formula & space group & case & method & remark & result & experiment \\
\hline
hexagonal Ba$_{2}$SrI$_{6}$ & P$\bar{6}$2m & - & r²SCAN & doubtful & hole effective mass m$_{h}$* harmonically averaged over directions 0.963 mₑ & - \\
PtPdCuGa & P4mm & - & PBEsol & - & E$_{form}$ -0.4 eV atom⁻¹ & - \\
cubic MgZnC & P$\bar{4}$3m & - & r²SCAN0 & doubtful: it includes the strain energy of another functional's geometry & ΔE relative to the F$\bar{4}$3m configuration 60.92 meV/atom & - \\
monoclinic Co$_{2}$Ag$_{2}$CuRu & C2/m & - & optPBE-vdW & - & density of states N(E) averaged over approximately E$_{F}$ ± 0.4 eV 0.943 states/eV per atom; spin polarization near E$_{F}$ -40.89 %; largest single-site spin moment (m$_{max}$) 1.773 Bohr magnetons & - \\
monoclinic C$_{3}$IN & P2$_{1}$/m & on the lattice of C3BrN & SCAN+rVV10 & - & conduction-band effective mass 0.72 mₑ & - \\
tetragonal CaC$_{4}$O$_{4}$ & I4$_{1}$/amd & -0.8% uniaxial strain along [100] & r²SCAN & - & conduction-band effective mass 2.05 mₑ & - \\
tetragonal Ti$_{3}$Cu$_{4}$ & I4/mmm & +2.4% biaxial strain in the (001) plane & r²SCAN & - & net spin moment 0.1 Bohr magnetons per atom & - \\
orthorhombic PbBrCl & Cmmm & on the lattice of CaBrCl & PBEsol & - & hole effective mass m$_{h}$* harmonically averaged over directions 0.782 mₑ & - \\
Cd4Sb2S & I4/mmm & - & BEEF-vdW & - & calculated band-gap energy 0.0 eV & - \\
tetragonal CoNi$_{4}$ & I4/m & - & EAM (force field) & - & mean atomic volume 11 Å³ per atom & - \\
tetragonal CsHBr$_{2}$ & I4/mcm & - & SG4 & without LO-TO splitting & highest phonon wavenumber at q = 0 (without LO–TO splitting) 1011 1/cm & - \\
tetragonal Cr$_{5}$W$_{2}$ & I4/mmm & - & r²SCAN & - & density of states N(E) averaged over approximately E$_{F}$ ± 0.2 eV 0.629 states/eV per atom & - \\
Hf2Ti2Hg2AlGa & Pmm2 & - & r²SCAN+SOC & - & calculated band-gap energy 0.0 eV & - \\
Hf5ZrC2P2 & Amm2 & +1.5% biaxial strain in the (100) plane & r²SCAN+SOC & - & density of states N(E) averaged over approximately E$_{F}$ ± 0.2 eV 0.358 states/eV per atom & - \\
orthorhombic TiTaRe$_{3}$ & Fmm2 & - & MACE-MPA-0 (machine-learned potential) & - & E$_{form}$ -0.2 eV atom⁻¹ & - \\
rhombohedral BiFeO3 & R3c & - & r²SCAN+rVV10 & - & net spin moment 0.0 Bohr magnetons per atom & BiFeO3 (perovskite): saturation moment per atom = 0.01 μB (in a saturating field, 5 K, weak ferromagnetism of canted antiferromagnet, epitaxial film, SQUID magnetometry) \\
hexagonal BaLiBi & P6$_{3}$/mmc & - & PBEsol & - & mean atomic volume 32 Å³ per atom & - \\
trigonal Ga$_{5}$Al$_{3}$Se$_{5}$S$_{3}$ & P3m1 & +1.5% uniaxial strain along [1-100] & HSE06+D3 & - & mean atomic volume 24 Å³ per atom & - \\
tetragonal LiZrPdIn & P4/nmm & - & MACE-MPA-0 (machine-learned potential) & - & lowest optical phonon frequency at Γ (imaginary shown as negative) 22.23 1/cm & - \\
CuAs2O6 & P-1 & on the lattice of CuV2O6 & PBEsol & doubtful & hole effective mass m$_{h}$* harmonically averaged over directions 2.909 mₑ & - \\
triclinic CH$_{6}$N$_{3}$O$_{4}$Re & P$\bar{1}$ & at 4 GPa & r²SCAN+D3(BJ) & - & distance from O to its farthest first-shell neighbor 2.099 angstrom; ΔV/V -12.21 % & - \\
cubic Re$_{3}$Pt & Pm$\bar{3}$m & on the lattice of Mn3Pt & WC & - & calculated band-gap energy 0.0 eV & - \\
orthorhombic LiHg$_{2}$TlTe$_{4}$ & Ama2 & - & HSE06 & doubtful: it includes the strain energy of another functional's geometry & ΔE relative to the I$\bar{4}$2m configuration 4.886 meV/atom & - \\
triclinic Sr$_{4}$Ca$_{4}$Mg$_{3}$Ag & P1 & at 2 GPa & vdW-DF-C09 & doubtful: the cells may differ in a second way, such as a distortion that only some of them made, so their differences needn't come from the stated change & density of states N(E) averaged over approximately E$_{F}$ ± 0.4 eV 0.933 states/eV per atom & - \\